Simulation summary

crystal & symmetry & system & method & remark & ΔE$_b$ for hole capture, q = +2 (classical, from potential energy curves along the configuration coordinate) [eV] & activation barrier for capture of a hole at charge +2, Marcus model [eV] \\
\hline
monoclinic HfO2 & P21/c & vacancy of O next to interstitial H, on the O site with 3 Hf neighbours at a mean 2.08 Å, net spin 0 μB at charge +3 and 1 μB at charge +2 & HISS & one charge is never the lowest (negative U); the pair isn't bound at some charges; the host also self-traps holes; such barriers missed their lab check, and real ones can be far lower & 1.70 & 1.43 \\